1. WCu5PtNi [I4mm]: EAM (force field) (remark: doubtful: it relaxed to a cell whose proportions differ from the given one's by over 8%) B_0 103 GPa
2. SrAgCu [P-6m2]: PET-OMAD-S (machine-learned potential) B_0 46 GPa
3. CsBeCl3 [C2/m]: PET-OMat-S (machine-learned potential) B_0 9 GPa
4. KLiTe [P4/nmm]: PET-OMat-S (machine-learned potential) B_0 19 GPa
5. Cs2PdSe2 [Pbam]: HISS B_0 29 GPa
6. CoAg2Al2 [R3m]: DFT (PBEsol) B_0 123 GPa
7. Ir3CuZn4 [I4/mmm]: DFT (PBEsol) B_0 208 GPa
8. Sc4PtNi3 [R-3m]: DFT (PBEsol) B_0 127 GPa